Within r2SCAN, Ca3Cu9Al2 [Immm] is found to have an unscreened Drude plasma frequency ħω_p of 4.92 eV, a minimum unscreened plasma energy over polarizations of 2.85 eV, a lowest plasmon energy of 11.80 eV, a plasmonic quality factor −ε_1/ε_2 at 633 nm of 1.1, an α_s (opaque sample) of 29 % and a visible light transmittance of a 10 nm film of 40 %.